Calculated properties

[RPBE] Sm2GaGe (P21/m), (10-1)-oriented surface (remark: on (10−1), C next to Ga and Sm, O to Sm): DFT-RPBE CO2 dissociation barrier relative to the adsorbed molecule = 0.86 eV, transition-state energy E_TS for dissociative adsorption of CO2 with the RPBE functional = -0.76 eV